First-principles data

Compound; Space group; System; Functional; Result
Mo2Ru3; P3m1; at 4 GPa; GGA-PBEsol; density of states within about 0.2 eV of the Fermi level 0.890 states/eV per atom
Al6N5As; R3; -0.5% equibiaxial strain in (0001); DD-RSH-CAM; theoretical band gap 3.57 eV